With r2SCAN+rVV10, we obtain for an N atom (bonded to 2 C and Zr, and to Si of the surface) of intact adsorbed ZrCp(NMe2)3 on amorphous Si3N4 with 4.3 NH2 and 4.3 NH per nm² (coverage 0.86 per nm²) (remark: one small patch, and a learned potential made the glass; the surface is metastable, as it has a lower form; partly dissociated, with a bond stretched by over 18%; a bond of the surface opens) a d_min(N–C) of 1.47 Å, a distance from N to its farthest bonded C neighbor of 1.48 Å, a d(N–Zr) of 2.53 Å, a d(N–Si_surf) of 1.81 Å and a vertical distance above the highest heavy atom of the adsorbate-free surface of 0.3 Å. Calculations on the band of the twist of CH2 bonded to C and S (mixed with the rock of CH3 bonded to C; one mode per cell) at the reacting site after the step EtSH → SEt* + H* (EtSH dissociates at a bond to H) on bare Ru(0001) (1.0 nm² cell) with rev-vdW-DF2 (remark: such values missed their lab check in r2SCAN+rVV10; the product may have lower forms) yield a vibrational frequency in the harmonic approximation of 968 cm⁻¹.